Calculated properties

| Compound | Space group | Functional | Result |
|---|---|---|---|
| MoO6Y3 | R-3, rhombohedral | HSE | sizes of the largest moments within atomic spheres (Mo) 1.79 μB |
| Cl4MnNa | C2/c, monoclinic | HSE | sizes of the largest moments within atomic spheres (Mn) 3.75 μB |